Calculated properties

At the r2SCAN+SOC level, Mn2Pt8P (P4/mmm) shows an orbital moment μL of Mn for spins parallel to the c axis of 0.022 Bohr magnetons, an orbital moment per Mn atom (M ∥ a) of 0.025 Bohr magnetons and an orbital moment per P atom (M ∥ a) of -0.004 Bohr magnetons.

At the DFT-r2SCAN level, Sr2YFe2AlO7 (Ima2) shows a Néel temperature of 179 K, a MFA critical temperature Tc of 298 K, a paramagnetic Curie temperature θp of -183 K, a width of the magnon spectrum of 48 meV and a maximum magnon propagation speed of 14 km s⁻¹.

According to G0W0@r2SCAN, perovskite HoCoO3 (based on the r²SCAN + U crystal structure) (remark: 4f levels left out) has a computed smallest direct band-gap energy Eg,dir of 1.78 eV.

At the r2SCAN+U+rVV10 level, RbAg2MnBr8 (P-1) shows a N(EF) of 0.27 per eV per atom and a Sommerfeld constant without mass enhancement of 7.6 mJ/(mol K²).

According to r2SCAN+rVV10 with HSE06 band edges, Fd-3m C(100) on P63/mmc MoTe2(0001) has a valence band lineup (C measured from MoTe2) of -0.85 eV and a conduction band lineup (C measured from MoTe2) of 3.26 eV.

At the DFT-r2SCAN level, the 193Ir Mössbauer parameters of Sc6IrGa5 (Cmmm) shows a quadrupole splitting (QS) at the Ir site of 0.84 mm/s, an Ir-site Vzz of 4.98 ×10²¹ V/m² and an EFG asymmetry (Ir) of 0.75.

At the r2SCAN+SOC level, Rh5Pd2Pt5 (C2/m) shows a magnetic anisotropy constant K of 4.26 MJ/m³, a magnetic anisotropy energy (MAE) of 0.94 meV per magnetic atom, a μ₀H_K of 23 T, a magnetic hardness parameter κ of 4.94 and a theoretical maximum energy product of 44 kJ/m³.

At the DFT-r2SCAN level, Pt2MnGe (Cmcm) shows a Pt-site Vzz of 13.3 ×10²¹ V/m² and an EFG asymmetry (Pt) of 0.50.

At the r2SCAN+rVV10 level, the interface between Pt(111) and Re-terminated ReB2(0001) (rhenium diboride structure) shows a work of adhesion Wad (at most 2γ_metal) of 4.68 J m-2.

According to HSE06+SOC, n-type conduction in CdS (P6_3mc) has a Seebeck coefficient S at T = 300 K and doping concentration 1e+18 cm⁻³ of -270 uV/K and a Seebeck coefficient S at T = 300 K and doping concentration 1e+20 cm⁻³ of -27 uV/K.

At the r2SCAN+SOC level, HfMnPt2 (P4/mmm) shows an orbital moment μL of Hf for spins parallel to the c axis of -0.027 Bohr magnetons, an orbital moment μL of Mn for spins parallel to the c axis of 0.005 Bohr magnetons, an orbital moment per Hf atom (M ∥ a) of -0.004 Bohr magnetons and an orbital moment per Mn atom (M ∥ a) of -0.002 Bohr magnetons.

At the DFT-r2SCAN level, the 193Ir Mössbauer parameters of Y3IrS2 (I4/mmm) shows a quadrupole splitting (QS) at the Ir site of 3.62 mm/s, an Ir-site Vzz of 23.5 ×10²¹ V/m² and an EFG asymmetry (Ir) of 0.00.

According to GW (G0W0@HSE06), AgVTeO6 (P-31c) has a computed smallest direct band-gap energy Eg,dir of 1.72 eV, a computed band gap with SOC of 1.43 eV and a computed direct band gap with SOC of 1.69 eV.

At the r2SCAN with hybrid band edges level, amorphous Ti0.8Pr0.2O1.9 on a GaN substrate (remark: a learned potential made the glass; 4f levels left out; this method missed its lab check) shows a valence band lineup (GaN measured from Ti0.8Pr0.2O1.9) of 0.916 eV.

At the DFT-r2SCAN level, U2Pt2In (P4/mbm) shows a Pt-site Vzz of 28.1 ×10²¹ V/m² and an EFG asymmetry (Pt) of 0.42.

According to r2SCAN+SOC, CrCo4Ga3 (P4/mmm) has an orbital moment μL of Cr for spins parallel to the c axis of -0.006 Bohr magnetons and an orbital moment per Cr atom (M ∥ a) of 0.000 Bohr magnetons.